First-principles data

At the DFT (r2SCAN) level, InMg3Ag8La4 (#221) shows a density of 7.060 g/cm³, a mean distance to the nearest neighbour of 3.115 Å, a lattice constant a of 7.229 Å, a mean distance from In to its 8 nearest neighbours of 3.161 Å and a mean distance from Mg to its 8 nearest neighbours of 3.120 Å.
At the DFT-PBE level, alpha-NiS(11-20) (3.4-Å-thick slab) (remark: doubtful: it includes the strain energy of another functional's geometry) shows a surface energy of 0.0 J/m2.
According to rev-vdW-DF2, a nanosheet of MoWTe4 (#51) (3 layers thick) (remark: doubtful) has a mean electron mass of 0.56 m_e.
At the DFT-PBE level, Ga4AsPSb2 (#6) shows a longitudinal speed of sound in a polycrystal of 4.455 km/s, a transverse speed of sound in a polycrystal of 2.616 km/s and an elastic Debye temperature of 291.8 K.
At the RPBE level, a neutral Te vacancy in CoTe2 (Pnnm) (24-atom cell, Te-rich) (remark: doubtful: it includes the strain energy of another functional's geometry) shows a defect formation energy of 0.8 eV.
According to HSE06@PBE, γ-TeO2(001) (#19) (8.8-Å-thick slab) has an electron affinity of 3.8 eV.
At the MACE-MPA-0 (machine-learned potential) level, PbAu2BaO4 (#12) shows a bulk modulus of 46 GPa.
According to MACE-MPA-0+D3(BJ) (machine-learned potential), MgBeO2(11-20) (#156) (9.1-Å-thick slab) has a surface energy of 0.9 J/m2.
According to DFT (r2SCAN), Al5Co(001) (#10) (6.5-Å-thick slab) has a calculated band gap of 0.0 eV.
At the r2SCAN+D3(BJ) level, wurtzite AlAs(11-20) (#186) (8.0-Å-thick slab) (remark: doubtful: it includes the strain energy of another functional's geometry) shows a surface energy of 0.9 J/m2.
According to DFT (LDA), the Fe(Mo) defect (site 1 of 2) in Mo2W2S3Se5 (#156) (1 of 6 replaced) has a net spin moment of the cell of 2 μB and a largest spin moment on one atom of 1.334 μB.
According to DFT-PBEsol, Al2Cl3F3 (Fmmm) (remark: doubtful: the cell and its end members may not have kept one structure) has an energy of mixing from AlF3 and AlCl3 in the Pm-3m structure of 78.33 meV/atom.
At the DFT (LDA) level, BiSbS3 (#12) shows a volume of 23 Å³/atom.
At the DFT-PBEsol level, the neutral V(Ba) defect (20-fold site) in orthorhombic Ba2SiO4 (28 atoms per supercell) shows a net spin moment of the cell of 2 μB and a largest spin moment on one atom of 0.326 μB.
At the DFT (LDA) level, SnSiO4(010) (#65) (12.9-Å-thick slab) shows an electron affinity of 6.1 eV.
At the PBE+D3 level, S substituting for As in InAs (I-4m2) (under -3% of biaxial strain in the (001) plane, 1 in 16) shows a calculated gap between filled and empty levels of 0.000 eV.
According to DFT-PBEsol, the (100) surface of LaRhGe3 (I4mm) (6.6 Å film) has a work function of 4.0 eV.
At the DFT (LDA) level, Ga2NiPt(110) (#123) (4.2-Å-thick slab) (remark: doubtful) shows a density of states within about 0.2 eV of the Fermi level of 0.592 states/eV per atom.
According to DFT-PBE, PtTiSiGe(100) (#31) (7.3-Å-thick slab) has a density of states within about 0.2 eV of the Fermi level of 0.744 states/eV per atom.
According to PBE0@PBE, the N(O) defect (next to 2 Al and 2 In) in AlInO3 (#155) (with 16.7% nitrogen) (remark: doubtful) has a calculated widest gap near the Fermi level of 2.149 eV.
At the DFT (LDA) level, the neutral Ga(In) defect (next to 1 P and 3 Sb) in GaInPSb (#160) (32-atom supercell, elemental reference states) (remark: doubtful: it includes the strain energy of another functional's geometry) shows a defect formation energy of -0.3 eV.
At the DFT-PBE level, AuMg3 (#194) shows a lattice constant a of 4.706 Å, a lattice constant c of 8.529 Å, a density of 5.478 g/cm³, a mean distance to the nearest neighbour of 2.752 Å and a shortest distance between two atoms of 2.717 Å. Measurements on it find a = 4.63, c = 8.44 Å (DO_18).
At the MACE-MPA-0 (machine-learned potential) level, MgCdZn3O5 (Cm) shows a transverse speed of sound in a polycrystal of 2.611 km/s and an elastic Debye temperature of 370.6 K.
According to DFT (LDA), C substituting for N in Li3N (P6/mmm) (under +1% of biaxial strain in the (0001) plane, 1 in 8) (remark: doubtful: it includes the strain energy of another functional's geometry) has a substitution energy of 4.9 eV.
At the DFT-PBE level, Hf2CN (Pm) shows a density of states within about 0.4 eV of the Fermi level of 0.224 states/eV per atom.
According to optB88-vdW, the I(Se) defect (site 1 of 3) in Rb2GeSe3 (#12) (with 16.7% iodine) (remark: doubtful) has a net spin moment of the cell of 0.475 μB and a largest spin moment on one atom of 0.108 μB.
According to DFT-PBEsol, AlGaInP3(11-20) (#156) (5.9-Å-thick slab) has a surface energy of 0.8 J/m2.
According to AM05, a nanosheet of GaAlIn10Te12 (remark: doubtful: it includes the strain energy of another functional's geometry) has an energy of mixing from In5GaTe6 and In5AlTe6 as such sheets of -0.141 meV/atom.
At the r2SCAN+rVV10 level, a nanosheet of WNbTaS6 (#8) (2 layers thick) (remark: doubtful) shows an ionization energy of 6.0 eV.
At the DFT (LDA) level, zinc-blende CuCl shows a longitudinal speed of sound in a polycrystal of 4.267 km/s, a transverse speed of sound in a polycrystal of 1.399 km/s and an elastic Debye temperature of 180.7 K. Measurements on it find a longitudinal speed of sound of 3.512 km/s (zincblende, Hill average from single-crystal stiffnesses, ultrasonic pulse), a transverse speed of sound of 1.456 km/s (zincblende, Hill average from single-crystal stiffnesses, ultrasonic pulse) and a Debye temperature of 240 K (sphalerite, 300 K).
According to SCAN, the neutral As(i) defect in marcasite-type RuAs2 (#58) (24-site supercell, μ_Ru at the Ru-rich limit) (remark: doubtful: it includes the strain energy of another functional's geometry) has a defect formation energy of 5.9 eV.
At the DFT-PBEsol level, CuAl(11-20) (#187) (4.1-Å-thick slab) shows a work function of 4.4 eV.